DFT results

With hybrid DFT (HSE06), we obtain for the Mo-Pt compound MoPt4 [I4/m] (+0.5% equibiaxial strain in (001)) a computed band gap of 0.0 eV.
Calculations on the Y-Rh-In-Al compound Y3RhIn2Al3 [P-62m] with DFT (LDA) yield a formation energy of -0.7 eV/atom.
Calculations on the Sr-La-Ga compound SrLaGa4 [I-4m2] (fixed SrLaSi4 cell) with vdW-DF2 yield a density of states within about 0.2 eV of the Fermi level of 0.782 states/eV per atom.
With DFT (r2SCAN), we obtain for InAl2N3 (indium aluminum nitride) [P3m1] a volume of 12 Å³/atom.